Simulation summary

| crystal | space group | case | method | remark | result | experimental value |
|---|---|---|---|---|---|---|
| NaCl-type rubidium bromide | - | [001] axis strained uniaxially by -3% | r2SCAN+D3(BJ) | - | directionally averaged hole effective mass (harmonic mean) 1.319 m_0; ΔE vs. the undeformed cell 5.158 meV per atom; uniaxial stress (+ tensile, − compressive) -1.421 GPa | - |
| Hf3ZrS5Se3 | Pm | +4.5% uniaxial strain along [100] | PBE+D3(BJ) | - | directionally averaged hole effective mass (harmonic mean) 0.290 m_0; ΔE vs. the undeformed cell 16.80 meV per atom; uniaxial stress (+ tensile, − compressive) 5.267 GPa | - |
| In3SbS2Se4 | Cm | uniaxial ε_[100] = +1.5%, ε⊥ = 0 | PBE+D3(BJ) | - | directionally averaged hole effective mass (harmonic mean) 0.589 m_0; ΔE vs. the undeformed cell 1.051 meV per atom; uniaxial stress (+ tensile, − compressive) 0.925 GPa | - |
| Sn2LaKO6 | P4/mmm | - | PBE+D3(BJ) | doubtful | directionally averaged hole effective mass (harmonic mean) 2.211 m_0 | - |
| Sn2PbZnO6 | Cm | - | PBE | doubtful | directionally averaged hole effective mass (harmonic mean) 1.886 m_0 | - |
| NbTaAg2O6 | R3 | - | PBE | - | directionally averaged hole effective mass (harmonic mean) 2.139 m_0 | - |
| wurtzite cadmium sulfide | P63mc | - | LDA | - | directionally averaged hole effective mass (harmonic mean) 0.297 m_0 | hole mass = 0.8 m_e (wurtzite) |
| Zn5S4Se | R3m | - | PBEsol | - | directionally averaged hole effective mass (harmonic mean) 0.388 m_0 | - |
| HfZrCl8 | P2 | +2% biaxial strain in the (100) plane | r2SCAN | doubtful | directionally averaged hole effective mass (harmonic mean) 2.132 m_0 | - |
| TiZrHf2S8 | P2/m | - | PBE+D3(BJ) | - | directionally averaged hole effective mass (harmonic mean) 0.556 m_0 | - |
| ZrHfO4 | I-4m2 | - | PBEsol | doubtful | directionally averaged hole effective mass (harmonic mean) 1.138 m_0 | - |
| Hf4ZnCdO10 | Amm2 | - | r2SCAN | doubtful | directionally averaged hole effective mass (harmonic mean) 2.418 m_0 | - |
| GaAgSSe | Cc | - | PBEsol | - | directionally averaged hole effective mass (harmonic mean) 0.211 m_0 | - |
| SiGe5N8 | Pm | +1.5% biaxial strain in the (001) plane, other dimensions held | r2SCAN | doubtful | directionally averaged hole effective mass (harmonic mean) 1.584 m_0 | - |
| niobium pentoxide | Pmmn | - | LAK | - | directionally averaged hole effective mass (harmonic mean) 2.164 m_0 | - |
| VSeTe | - | 2D sheet, uniaxially strained by +1% along a shortest lattice vector | PBE | doubtful: the gap is so narrow that the bands may be inverted | directionally averaged hole effective mass (harmonic mean) 0.891 m_0 | - |
| In3Ru | P42/mnm | - | PBE | doubtful: the gap is so narrow that the bands may be inverted | directionally averaged hole effective mass (harmonic mean) 0.291 m_0 | - |
| Na3NbO8 | I-42m | -2% biaxial strain in the (001) plane | PW91 | - | directionally averaged hole effective mass (harmonic mean) 6.022 m_0 | - |
| InYN2 | P3m1 | - | PBEsol | doubtful | directionally averaged hole effective mass (harmonic mean) 0.440 m_0 | - |
| Y2HfTiO7 | Cm | - | LAK | - | directionally averaged hole effective mass (harmonic mean) 1.603 m_0 | - |
| ZrLa2BaO6 | P21/c | - | PBEsol | doubtful | directionally averaged hole effective mass (harmonic mean) 3.017 m_0 | - |
| AlCsSeTe | Fmmm | - | PBEsol | - | directionally averaged hole effective mass (harmonic mean) 0.480 m_0 | - |
| TiSiC2 | P3m1 | - | RPBE | doubtful | directionally averaged hole effective mass (harmonic mean) 3.649 m_0 | - |
| Mo3WS3Te5 | Pm | - | PBEsol | - | directionally averaged hole effective mass (harmonic mean) 1.883 m_0 | - |